Calculated properties

Compound & Symmetry & Theory & Result & measured \\
\hline
manganese tantalum telluride MnTaTe₄ & C2/m, #12 & r2SCAN+rVV10 & magnetic moment per atom 0.67 μB/atom & - \\
Zr5Pt & Cmmm & DFT-r2SCAN & bulk modulus B 112 GPa & - \\
yttrium scandium silver oxide YSc₂AgO & P4/mmm, #123 & DFT-r2SCAN & second-order elastic constant C11 159 GPa; second-order elastic constant C12 91.9 GPa; second-order elastic constant C13 52.7 GPa; second-order elastic constant C33 186 GPa; second-order elastic constant C44 65.8 GPa; second-order elastic constant C66 46.8 GPa & - \\
cerium palladium platinum phosphide Ce₂PdPtP₂ & P-6m2, #187 & DFT-HSE06 & computed band gap 0.00 eV & - \\
CuNiSbS₄ & Imma, #74 & DFT-r2SCAN & second-order elastic constant C11 140 GPa; second-order elastic constant C12 40.1 GPa; second-order elastic constant C13 63.7 GPa; second-order elastic constant C22 165 GPa; second-order elastic constant C23 65.9 GPa; second-order elastic constant C33 128 GPa & - \\
alpha-Li₅AlO₄ & - & DFT-r2SCAN & E_hull 0.0 meV/atom; cohesive energy Ec 4.68 eV/atom; mass per unit volume 2.29 g/cm³ & Li5AlO4 (phase not stated): density = 2.22 g/cm³ \\
TlNpSbO₆ & Imma, #74 & r2SCAN+U & principal component of the electric field gradient at the thallium site -14.3 ×10²¹ V/m²; η of the EFG at Tl 0.17; principal component of the electric field gradient at the antimony site -2.87 ×10²¹ V/m²; η of the EFG at Sb 0.49; size of the Sb NMR quadrupolar coupling CQ 37.7 MHz; highest NQR transition frequency for Sb 10.8 MHz & - \\
lanthanum gallium carbide La₃GaC & C2/m, #12 & DFT-r2SCAN & modulus of hydrostatic compression 29.9 GPa & - \\